compound & space group & functional & remark & result \\
\hline
VF2 & P42/mnm & LDA & - & max. atomic spin moment m_s 3.036 μ_B \\
Hg6S5Te & P3m1 & PBEsol & doubtful & formation energy per atom -0.15 eV atom⁻¹ \\